DFT results

When the reaction Al(CH3CH(CH2)CH3)2(acac)* → Al(CH3CH(CH2)CH3)(acac)* + CH3CH(CH2)CH3* on Al-terminated NiAl(100) (acac: acetylacetonate) is calculated with r2SCAN+rVV10//rev-vdW-DF2 (remark: the same calculation in rev-vdW-DF2 missed its lab check), the activation energy (E_a) relative to the adsorbed reactant state is 0.42 eV and the transition-state energy relative to the gas-phase reactant is -3.34 eV.
When the reaction AlH(Cp)* → Al(Cp)* + H* on Al-terminated Ni2Al3(10-11) is calculated with RPBE//rev-vdW-DF2 (remark: the top lies below the separated reactants or products), the activation energy (E_a) relative to the adsorbed reactant state is -0.23 eV.
When the F-transfer step from adsorbed Zn(C2H5)2F to the W(110) surface, Zn(C2H5)2F* → Zn(C2H5)2* + F* is calculated with RPBE//rev-vdW-DF2 (remark: an adsorbate has partly split; further bonds break past the saddle; the top lies below the separated reactants or products), the activation energy (E_a) relative to the adsorbed reactant state is -0.01 eV.
When the reaction AlH(CH3)Cl* → AlHCl* + CH3* on Al/Cu-terminated η2-CuAl(001) (axes b < c < a) is calculated with rev-vdW-DF2 (remark: this method missed its lab check), the activation energy (E_a) relative to the adsorbed reactant state is 0.74 eV and the transition-state energy relative to the gas-phase reactant is -1.32 eV.
When the reaction Ru(cymene)(tmm)* → Ru(CH2C(CH)CH2)(cymene)* + H* on Ru(0001) precovered with 7.5 CO per nm² (1.59 nm² cell, cymene: p-cymene, tmm: trimethylenemethane) is calculated with rev-vdW-DF2 (remark: this method missed its lab check on clean surfaces' barriers; a lower path may have been missed), the activation energy (E_a) relative to the adsorbed reactant state is 0.32 eV.
We ran optB88-vdW//rev-vdW-DF2 on the reaction Ni(CH2CHCH2)(Cp)* → Ni(CH2CHCH2)* + (Cp)* on Ni/Si-terminated NiSi(111) precovered with 2.6 Si per nm² (1.16 nm² cell) (remark: the same calculation in rev-vdW-DF2 missed its lab check on clean surfaces' barriers; DFT didn't follow the whole path) and found that its activation energy (E_a) relative to the adsorbed reactant state is 0.84 eV.
We ran RPBE//rev-vdW-DF2 on dissociation of adsorbed N2H4 into 2 adsorbed NH2 on Pt(111) (remark: only an estimate, as no saddle converged) and found that its activation energy (E_a) relative to the adsorbed reactant state is 0.77 eV and its transition-state energy relative to the gas-phase reactant is 0.01 eV.
When the reaction SiH3Cl* → SiH3* + Cl* on Si-terminated tetragonal WSi2(112) precovered with 9.6 CO per nm² (1.24 nm² cell) is calculated with r2SCAN+rVV10//rev-vdW-DF2 (remark: the same calculation in rev-vdW-DF2 missed its lab check on clean surfaces' barriers; the surface itself rearranges; the layer rearranges into a lower form than its reference; an adsorbed state may be short-lived; the layer has a lower arrangement that the search missed; counts from the reactant's rearranged layer; the top may be too high, as its layer is in a higher form than the reactant's; the search may have missed a lower arrangement of the layer; may include a further rebuilding of the surface; the layer is metastable), the activation energy (E_a) relative to the adsorbed reactant state is 1.31 eV.